gas-phase reaction (CH3)3CNH2 → CH3C(CH2)CH3 + NH3 by r2SCAN-D4//PBE0-D3(BJ) (remark: not checked against measurements) => ΔrH(298 K) 60.3 kJ mol⁻¹
the gas-phase reaction V(OtBu)4 + H2O → V(OH)(OtBu)3 + tBuOH by ωB97M-V//PBE0-D3(BJ) (remark: not checked against measurements) => ΔH_rxn at 298 K 21.8 kJ mol⁻¹, ΔGr at 298 K and 1 bar 7 kJ mol⁻¹, ΔGr at 500 K and 1 bar -6 kJ mol⁻¹, ΔGr at 700 K and 1 bar -20 kJ mol⁻¹
the gas-phase oxidative addition CuCp + H2 → CuH2Cp by ωB97M-V//ωB97X-D3(BJ) (remark: this method missed its lab check on transition metals' reaction enthalpies; a species has a lower, rearranged form; a species is a high-lying triplet, not what would really form) => ΔrH(298 K) 222.4 kJ mol⁻¹, ΔGr at 1 bar and 100 °C 247.9 kJ mol⁻¹, ΔGr at 1 bar and 200 °C 255.3 kJ mol⁻¹, ΔGr at 1 bar and 300 °C 262.7 kJ mol⁻¹, ΔGr at 1 bar and 400 °C 270.1 kJ mol⁻¹
the gas-phase reaction Ru(C6H6)(tmm) → Ru(C6H6) + tmm, tmm: trimethylenemethane by CCSD(T)//PBE0-D3(BJ) (remark: not checked against measurements; a species has a lower, rearranged form) => ΔrH(298 K) 524.4 kJ mol⁻¹
gas-phase reaction TiCl3(OiPr) → TiHCl3 + Me2CO by r2SCAN-D4//PBE0-D3(BJ) (remark: not checked against measurements) => ΔH_rxn at 298 K 253.4 kJ mol⁻¹
the gas-phase reaction WOF4 → WOF3 + F by r2SCAN+rVV10//PBE0-D3(BJ) => ΔrH(298 K) 556.4 kJ mol⁻¹
gas-phase abstraction Pt(MeCp)(CH3)3 + CH3 → Pt(cyclo[C(CH2)CHCHCHCH])(CH3)3 + CH4 by PBE0-D3(BJ)//ωB97X-D3(BJ) (remark: the same calculation in ωB97M-V missed its lab check on transition metals' reaction enthalpies) => ΔrH(298 K) -56.4 kJ mol⁻¹
gas-phase reaction Zr(NMe2)4 + NH3 → Zr(NH2)(NMe2)3 + HNMe2 by ωB97M-V//PBE0-D3(BJ) (remark: not checked against measurements) => ΔH_rxn at 298 K 5.4 kJ mol⁻¹, ΔGr at 298 K and 1 bar -6 kJ mol⁻¹, ΔGr at 500 K and 1 bar -15 kJ mol⁻¹, ΔGr at 700 K and 1 bar -25 kJ mol⁻¹
gas-phase abstraction reaction of MoO2Cl2 with SiCl3 to give MoO2Cl and SiCl4 by PW6B95-D3(BJ)//ωB97X-D3(BJ) (remark: the same calculation in ωB97M-V missed its lab check on transition metals' reaction enthalpies) => ΔrH(298 K) -40.3 kJ mol⁻¹
metathesis reaction GaF3 + AlH3 → GaHF2 + AlH2F in the gas phase by PBE0-D3(BJ)//ωB97X-D3(BJ) (remark: not checked against measurements) => ΔrH(298 K) -133.3 kJ mol⁻¹
protonolysis reaction WCl6 + HN(CH3)2 → W(N(CH3)2)Cl5 + HCl in the gas phase by r2SCAN-D4//ωB97X-D3(BJ) (remark: the same calculation in ωB97M-V missed its lab check on transition metals' reaction enthalpies) => ΔrH(298 K) -31.5 kJ mol⁻¹
gas-phase reaction WBr4 → WBr3 + Br by optB88-vdW//PBE0-D3(BJ) (remark: not checked against measurements) => ΔrH(298 K) 329.4 kJ mol⁻¹
gas-phase reaction SiBr4 → SiBr3 + Br by ωB97M-V//PBE0-D3(BJ) => ΔrH(298 K) 362.1 kJ mol⁻¹
the gas-phase reaction Si(nBu)Cl3 → SiHCl3 + C4H8, C4H8: 1-butene by ωB97M(2)//PBE0-D3(BJ) (remark: not checked against measurements) => ΔH_rxn at 298 K 142.3 kJ mol⁻¹
gas-phase reaction GeBr4 + H2S → GeBr3(SH) + HBr by CCSD(T)//PBE0-D3(BJ) (remark: not checked against measurements) => ΔH_rxn at 298 K 22.7 kJ mol⁻¹
gas-phase reaction Si(CH3)3(OCH3) + Si(OH)(NH2)3 → Si(CH3)3(OSi(NH2)3) + CH3OH, second reactant: a molecular model of a silanol on nitride; surface modeled: silicon nitride by CCSD(T)//ωB97X-D3(BJ) (remark: not checked against measurements) => ΔrH(298 K) -19.3 kJ mol⁻¹
gas-phase reaction SnH3Cl → SnH2 + HCl by r2SCAN-D4//PBE0-D3(BJ) (remark: not checked against measurements) => ΔH_rxn at 298 K 172.6 kJ mol⁻¹
gas-phase reaction MoOCl4 + SiH(OSiH3)3 → MoH(OSi(OSiH3)3)Cl4, second reactant: a molecular model of a hydride; surface modeled: silica by ωB97M-V//ωB97X-D3(BJ) (ωB97X-V for some structures) (remark: not checked against measurements; a species has a lower, rearranged form) => ΔrH(298 K) -46.0 kJ mol⁻¹, ΔGr at 1 bar and 100 °C 18.7 kJ mol⁻¹, ΔGr at 1 bar and 200 °C 37.1 kJ mol⁻¹, ΔGr at 1 bar and 300 °C 55.5 kJ mol⁻¹, ΔGr at 1 bar and 400 °C 73.9 kJ mol⁻¹
the gas-phase reaction Si(OtBu)4 → Si(OH)(OtBu)3 + Me2C=CH2 by r2SCAN-D4//PBE0-D3(BJ) (remark: not checked against measurements) => ΔH_rxn at 298 K 67.4 kJ mol⁻¹
the gas-phase protolysis TiI4 + HN(CH3)2 → Ti(N(CH3)2)I3 + HI by r2SCAN-D4//ωB97X-D3(BJ) (remark: the same calculation in ωB97M-V missed its lab check on transition metals' reaction enthalpies) => ΔrH(298 K) 24.0 kJ mol⁻¹
gas-phase reaction AlH2F → AlH + HF by PBE0-D3(BJ) (remark: not checked against measurements) => ΔH_rxn at 298 K 294.6 kJ mol⁻¹, reaction entropy at 298 K and 1 bar 120 J/(mol K)
metathesis reaction WBr5 + Si2H6 → WHBr4 + SiH3SiH2Br in the gas phase by ωB97M-V//ωB97X-D3(BJ) (remark: not checked against measurements; strong spin-orbit coupling is left out) => ΔrH(298 K) -15.2 kJ mol⁻¹, ΔGr at 1 bar and 100 °C -24.4 kJ mol⁻¹, ΔGr at 1 bar and 200 °C -26.4 kJ mol⁻¹, ΔGr at 1 bar and 300 °C -28.4 kJ mol⁻¹, ΔGr at 1 bar and 400 °C -30.3 kJ mol⁻¹
the gas-phase reaction SeH(NMe2) → Se + HNMe2 by r2SCAN-D4//PBE0-D3(BJ) (remark: not checked against measurements) => ΔH_rxn at 298 K 133.8 kJ mol⁻¹
silylation channel of the gas-phase MoOCl3 + Si2H6 reaction leading to MoO(SiH3)Cl2 + SiH3Cl by PBE0-D3(BJ)//ωB97X-D3(BJ) (remark: not checked against measurements) => ΔrH(298 K) -23.0 kJ mol⁻¹